Calculated properties

BaMn2Si2 (space group I4/mmm, tetragonal) by optB86b-vdW (remark: doubtful: it includes the strain energy of another functional's geometry) -> formation enthalpy -0.25 eV atom⁻¹
Ti2WFe3 (space group P4/mmm) by PBEsol -> formation enthalpy -0.25 eV atom⁻¹
WMo5Al2 (space group P-4m2) by HSE06 -> formation enthalpy -0.22 eV atom⁻¹
Ba2CdP2 (space group Cmc21, orthorhombic) by PET-MAD-S 1.6 (machine-learned potential) -> formation enthalpy -1.11 eV atom⁻¹
AlB3P3As (space group Cm) by RPA@r2SCAN -> formation enthalpy -0.23 eV atom⁻¹
PbReF6 (space group R-3m) by AM05 (remark: doubtful: it includes the strain energy of another functional's geometry) -> formation enthalpy -2.02 eV atom⁻¹
CaAu5Pb2 (space group Immm, orthorhombic) by HSE06 (remark: doubtful: it includes the strain energy of another functional's geometry) -> formation enthalpy -0.24 eV atom⁻¹
Ta4NbFe (space group C2/m) by HSE06 -> formation enthalpy 0.03 eV atom⁻¹